Calculated properties

Task: estimate the PBEsol ΔSCF on r2SCAN+rVV10 geometries result for a C atom (in C9H24HfN3; bonded to 3 H and N; one of 3 alike) of the adsorbed product of the step O-H* + Hf(NEtMe)4 → O-Hf(NEtMe)3* + HNEtMe on amorphous SiO₂ bearing 4.1 OH groups per square nanometer (coverage 0.69 × 10¹⁴ cm⁻²) (remark: its lab check passed, but had no case like this; one small patch, and a learned potential made the glass; the surface is metastable, as it has a lower form; the product may have lower forms).
Answer: C 1s BE (vs. E_vac of the adsorbate-free surface, one-point calibration to experiment) 291.07 eV